First-principles data

crystal; case; method; remark; C_Q (e²qQ/h) of ¹¹⁵In [MHz]; electric-field-gradient (EFG) asymmetry η
amorphous InGaZnO4 (cooled at 270 K/ps); "In atom (bonded to 5 O; 2.53 Å from the defect) at interstitial H (charge +1; as a hydroxyl; nearest metals Zn at 2.3 Å, In at 2.5 Å, Zn at 2.8 Å, In at 2.9 Å and Zn at 3.1 Å)"; r2SCAN; "such values missed their lab check, which had only other elements; a learned potential made the glass"; 159; 0.81